{"formula": "clean 2×1-reconstructed Si(001) surface", "case": "band of the rock of SiH2 bonded to two Si (mixed with the wag of H bonded to two Si; motion of the slab's own bonds; one mode per cell) at the reacting site after the step Si2H6(g) → Si2H5* + H* (at the two atoms of one dimer (bare Si and bare Si)), simulation cell of 2.4 nm²", "xc": "PBEsol", "remark": "not checked against measurements; the product may have lower forms", "IR band intensity per simulation cell (electric field along the surface normal) [km/mol]": 1.7}